{"compound": "GaPtCr₄S₈", "space_group": "F-43m, cubic", "method": "DFT (r2SCAN)", "mean atomic volume [A^3/atom]": 17.8}
{"compound": "AlLiSe₂", "space_group": "P-4m2, tetragonal", "method": "rVV10", "single-crystal elastic constant C13 [GPa]": 14.64, "single-crystal elastic constant C33 [GPa]": 22.05, "single-crystal elastic constant C44 [GPa]": 11.46, "Hill-averaged Poisson ratio": 0.233}